According to AK13, CdCN$_{2}$ (cadmium cyanamide) in R-3m (+2.4% shear strain between [11-20] and [1-100]) has a mean clamped-ion dielectric constant of 3.888 and a polarization-averaged long-wavelength refractive index of 1.972. At the r²SCAN level, Cd2Br3Cl3 in C2 (at 1.5 GPa) shows a lowest q = 0 optical phonon frequency ν$_{opt}$ (minus sign if imaginary) of 36.10 1/cm, a mean clamped-ion dielectric constant of 3.768 and a polarization-averaged long-wavelength refractive index of 1.941. According to MGGAC, Cu$_{2}$GeS$_{3}$ (copper germanium sulfide) in Cmc2$_{1}$ (remark: doubtful) has a CBM effective mass of 0.22 m0. According to BEEF-vdW, TaTiCrRu intermetallic in P4mm has an E$_{form}$ of -0.35 eV atom⁻¹. According to r²SCAN, the indium gold antimonide InAuSb$_{2}$ in Pmm2 (remark: doubtful: the cells may differ in a second way, such as a distortion that only some of them made, so their differences needn't come from the stated change; without LO-TO splitting) has a highest-frequency Γ mode without LO–TO splitting of 142 1/cm. At the PET-OMat-S (machine-learned potential) level, ZrIr$_{2}$Ni intermetallic in P4/mmm shows an E$_{form}$ of -0.64 eV atom⁻¹. According to SevenNet-0+D3(BJ) (machine-learned potential), BeS in P-3m1 (-2% biaxial strain in the (0001) plane) has a lowest q = 0 optical phonon frequency ν$_{opt}$ (minus sign if imaginary) of 166.9 1/cm. According to PET-OMat-S (machine-learned potential), PdAuIn$_{4}$ intermetallic in P4/mmm has a V/N of 23.6 Å^3/atom. At the HSE06 level, Zn$_{2}$CdSe$_{2}$Te in P3m1 shows a computed energy gap of 0.74 eV. At the HISS+SOC level, ordered ZnS$_{0.25}$Se$_{0.75}$ in P3m1 shows a computed minimum vertical band gap of 2.841 eV. According to HSE06, NaLiSn2Cl6 in R3 has an elastic stiffness c13 of 3.22 GPa, an elastic stiffness c33 of 11.38 GPa, an elastic stiffness c44 of 3.83 GPa, a Poisson's ratio (Voigt–Reuss–Hill average) of 0.282, a longitudinal sound speed in the polycrystalline material of 2.263 km s⁻¹ and a transverse acoustic velocity v$_{T}$ in polycrystalline form of 1.246 km s⁻¹. According to PET-OMAD-S (machine-learned potential), Sr$_{2}$AgCd intermetallic in Amm2 (on the lattice of Sr2AgZn) has a lowest q = 0 optical phonon frequency ν$_{opt}$ (minus sign if imaginary) of 72.82 1/cm. According to SCAN0, V$_{2}$Mg$_{2}$I$_{3}$Br$_{5}$ in Cm (remark: not the ground state) has a computed energy gap of 5.20 eV. At the HSE06 level, CdMgCa$_{2}$Sr$_{2}$As$_{2}$Sb$_{2}$ in Cm shows a V/N of 29.7 Å^3/atom. According to r2SCAN+D3(BJ), ordered Cd$_{0.4}$Zn$_{0.6}$Te in I-4m2 has an E$_{form}$ of -0.52 eV atom⁻¹. According to MACE-MPA-0 (machine-learned potential), the yttrium cobalt platinum boride Y$_{2}$CoPtB in P4/mmm (+1.5% biaxial strain in the (110) plane) has a lowest q = 0 optical phonon frequency ν$_{opt}$ (minus sign if imaginary) of -42.30 1/cm.